Computed values

We ran DFT-r2SCAN on Si<sub>Sn</sub> in ilmenite-type CaSnO<sub>3</sub> (1 of 8 replaced) and found that its ΔE<sub>sub</sub> is -2.13 eV.